Calculations on a Si atom (bonded to 3 O at 1.63 to 1.64 Å and 1 Si at 2.41 Å; 1.4 Å from the defect's centre; 2.6 Å into the amorphous SiO2 from the interface at the Si face (0001) of 4H-SiC) at an O vacancy (charge 0; 2.7 Å into the amorphous SiO2 from the interface at the Si face (0001) of 4H-SiC) in a stack of 4H-SiC with SiO<sub>2</sub> films on its polar faces with r2SCAN ΔSCF on HSE06 geometries (remark: atoms' shifts narrowly missed their lab check; one small model of the interface; the frozen core made Si's shifts 12% too large in test molecules; includes this model's interface dipole) yield a Si 2p core-level shift (CLS) referenced to the average binding energy inside the 4H-SiC with the defect absent of 1.69 eV.

Calculations on a Si atom (bonded to 3 O at 1.61 to 1.65 Å and 1 Si at 2.49 Å; 1.2 Å from the defect's centre; 5.6 Å into the amorphous SiO2 from the other interface) at an O vacancy (charge 0; 5.2 Å into the amorphous SiO2 from the interface) in a stack of SiO2 on Si(001) (model 2) with PBEsol ΔSCF on HSE06 geometries (remark: atoms' shifts narrowly missed their lab check; one small model of the interface; the frozen core made Si's shifts 12% too large in test molecules) yield an E<sub>B</sub>(Si 2p, with defect) − E<sub>B</sub>(Si 2p, same atom without defect) of -0.57 eV, a Si 2p core-level shift in the initial-state approximation, with respect to the same atom in the absence of the defect of -0.07 eV and a final-state relaxation contribution to the Si 2p BE shift vs. the same atom with no defect of -0.50 eV.